{"formula": "At", "sg": "Cmce", "case": "2D slab, 3 layers", "xc": "rVV10", "cleavage energy Ecl [J m-2]": 0.33}
{"formula": "I4InLiO12", "sg": "P-1", "case": "2D slab, 1 layer", "xc": "rVV10", "cleavage energy Ecl [J m-2]": 0.69}
{"formula": "Se4SnZr", "sg": "Imm2", "case": "2D slab, 2 layers", "xc": "r2SCAN+rVV10", "cleavage energy Ecl [J m-2]": 0.34}
{"formula": "ordered Hf0.75Zr0.25Se1.5Te0.5", "sg": "Cm", "case": "2D slab, 1 layer", "xc": "rVV10", "cleavage energy Ecl [J m-2]": 0.38}
{"formula": "H6Na2O6Pt", "sg": "P-3", "case": "2D slab, 1 layer", "xc": "HSE06+D3", "cleavage energy Ecl [J m-2]": 0.55}
{"formula": "Br6Ga2Ra", "sg": "R3", "case": "2D slab, 2 layers", "xc": "PET-MAD-S 1.6+D3(BJ) (machine-learned potential)", "cleavage energy Ecl [J m-2]": 0.20}
{"formula": "InSb5Se4Te5", "sg": "Cm", "case": "sheet, 2 layers", "xc": "MACE-MPA-0+D3(BJ) (machine-learned potential)", "cleavage energy Ecl [J m-2]": 0.42}
{"formula": "Nb2S8SnTi", "sg": "C2", "case": "2D slab, 1 layer", "xc": "HSE06+D3(BJ)", "cleavage energy Ecl [J m-2]": 0.65}
{"formula": "CdI4V", "sg": "C2/m", "case": "2D slab, 1 layer", "xc": "HSE06+D3", "cleavage energy Ecl [J m-2]": 0.14}
{"formula": "TiSe2", "sg": "R-3m", "case": "sheet, 1 layer", "xc": "r2SCAN+D3(BJ)", "cleavage energy Ecl [J m-2]": 0.38}
{"formula": "HgNO3I", "sg": "Pnma", "case": "sheet, 1 layer", "xc": "HSE06+D3", "cleavage energy Ecl [J m-2]": 0.16}
{"formula": "AgGa2S5Sb", "sg": "P3m1", "case": "2D slab, 1 layer", "xc": "PET-OMat-S+D3(BJ) (machine-learned potential)", "cleavage energy Ecl [J m-2]": 0.30}
{"formula": "Cl2N2S3", "sg": "P21", "case": "2D slab, 3 layers", "xc": "r2SCAN+D3(BJ)", "cleavage energy Ecl [J m-2]": 0.29}
{"formula": "ordered GaSe0.5S0.5", "sg": "Pmn21", "case": "2D slab, 2 layers", "xc": "rVV10", "cleavage energy Ecl [J m-2]": 0.32}
{"formula": "AlB7N4P4", "sg": "Cm", "case": "2D slab, 2 layers", "xc": "rVV10", "remark": "doubtful", "cleavage energy Ecl [J m-2]": 0.52}
{"formula": "I2Mg", "sg": "P3m1", "case": "2D slab, 1 layer", "xc": "r2SCAN+D3(BJ)+SOC", "cleavage energy Ecl [J m-2]": 0.19}